First-principles data

With PET-OMat-S (machine-learned potential), we obtain for VWIrPt (Pmmm) a bulk modulus of 285 GPa.
Calculations on InAl2P2As (P3m1) with PET-MAD-S 1.6 (machine-learned potential) yield a bulk modulus of 70 GPa.
With MACE-MPA-0 (machine-learned potential), we obtain for CuGaLa2Sb (P4/mmm, tetragonal) a bulk modulus of 48 GPa.
Calculations on Mo2NbP4Ta (Amm2, orthorhombic) with PET-OMat-S (machine-learned potential) yield a bulk modulus of 195 GPa.